| formula | case | theory | remark | spin-up minus spin-down electron count in the atom's Voronoi cell [electrons] |
|---|---|---|---|---|
| baddeleyite-type hafnium oxide | interstitial hydrogen next to interstitial hydrogen, charge +1, spin 1/2, about C1 symmetry, nucleus: Hf with 7 O at 2.10 to 2.23 Å and 1 H at 2.37 Å, with the most spin | PBEsol on HSE06 geometries | this charge is never the stable one | 0.231 |